Simulation summary

monoclinic BaMnGe2S6 (C2/c, no. 15) by r2SCAN → conduction-band effective mass 0.98 m0
monoclinic Ca3UN4 (P2/c, no. 13) by r2SCAN → conduction-band effective mass 4.20 m0
triclinic C11H12O5N2 (P1, no. 1) by r2SCAN+rVV10 → conduction-band effective mass 15.00 m0
triclinic C12H11FO4S (P-1, no. 2) by r2SCAN+rVV10 → conduction-band effective mass 3.50 m0
CaO (Pm-3m) by r2SCAN → conduction-band effective mass 0.73 m0 [measured: CaO (phase not stated): electron mass = 0.5 m_e (700 K, Hall mobility)]
monoclinic Rb3Sr2NpTe6 (C2/m, no. 12) by r2SCAN+rVV10 → conduction-band effective mass 2.00 m0
monoclinic Tl3BiI4Br2 (C2, no. 5) by r2SCAN+rVV10 → conduction-band effective mass 0.65 m0
rhombohedral Na3Sc3GeO8 (R-3m, no. 166) by r2SCAN → conduction-band effective mass 0.57 m0
trigonal Hg3ZrO2F6 (P-3m1, no. 164) by r2SCAN+rVV10 → conduction-band effective mass 0.68 m0
orthorhombic OsOF3 (P212121, no. 19) by r2SCAN → conduction-band effective mass 7.00 m0
rhombohedral Li4SrP2 (R-3m, no. 166) by r2SCAN → conduction-band effective mass 0.46 m0
(NH4)2Mn(H2P2O7)2·2H2O (P-1) by r2SCAN+U+rVV10 → conduction-band effective mass 0.51 m0
monoclinic AsPO5 (C2/c, no. 15) by r2SCAN → conduction-band effective mass 0.82 m0
rhombohedral KCd(NO2)3 (R3, no. 146) by r2SCAN → conduction-band effective mass 31.00 m0
monoclinic Li3Y2AlS6 (C2/m, no. 12) by r2SCAN → conduction-band effective mass 0.50 m0
triclinic CsGeTaS5 (P-1, no. 2) by r2SCAN+rVV10 → conduction-band effective mass 0.57 m0
monoclinic Rb2Ba2NpO6 (C2/m, no. 12) by r2SCAN → conduction-band effective mass 14.00 m0
rhombohedral RaSrBiAt (R3m, no. 160) by r2SCAN+rVV10 → conduction-band effective mass 0.16 m0
orthorhombic CsHoSiS4 (P212121, no. 19) by r2SCAN+rVV10 → conduction-band effective mass 1.50 m0
trigonal AcInPuO6 (P-31c, no. 163) by r2SCAN → conduction-band effective mass 23.00 m0
triclinic C32H30Si2 (P-1, no. 2) by r2SCAN+rVV10 → conduction-band effective mass 1.90 m0
Cs3LaEr2Se6 (C2/m) by r2SCAN+rVV10 → conduction-band effective mass 0.50 m0
orthorhombic CaNi2Fe(PO4)3 (Imma, no. 74) by r2SCAN+U → conduction-band effective mass 41.00 m0
Sr5As2P6 (C2/m) by r2SCAN+rVV10 → conduction-band effective mass 0.51 m0